Simulation summary

Compound; Symmetry; Case; Method; Result
WTa2Bi2K2O12; Pc, no. 7; non-spin-polarized; r²SCAN; atomic volume 13 A^3/atom
Pd2LaH7; P4/mmm, no. 123; -; PBE; "mass density 5.94 g/cc; decomposition energy ΔE_d (compound minus competing phases) 122 meV atom⁻¹; E_coh 2.92 eV/atom; electronic DOS g(E_F) 0.20 per eV per atom"
ScCsI4; I41/a, no. 88; -; r²SCAN+rVV10; "mass density 3.84 g/cc; decomposition energy ΔE_d (compound minus competing phases) 118 meV atom⁻¹; E_coh 3.27 eV/atom"
CaBa2I3Cl3; P31m, no. 157; -; r²SCAN+rVV10; magnetic moment 0.0 μ_B/atom